compound & symmetry & case & theory & substitutional energy [eV] \\
\hline
Fr2PdSe2 & Immm & P_Se, site fraction 1/14 & PBEsol & 1.5 \\